Calculated properties

Within MACE-MPA-0 (machine-learned potential), Al5CuNiPt2 (P3m1) is found to have a lowest optical phonon at the zone centre (negative if imaginary) of 35.70 cm⁻¹.
In4GaP2As3 (R3m) was studied in PBEsol, where its lowest optical phonon at the zone centre (negative if imaginary) equals 32.93 cm⁻¹.
Within PBEsol, In2Sc2YN5 (Immm) is found to have a lowest optical phonon at the zone centre (negative if imaginary) of 104.4 cm⁻¹.
Within PBE+D3, Hg2ZnTe3 (Imm2) is found to have a lowest optical phonon at the zone centre (negative if imaginary) of 18.77 cm⁻¹.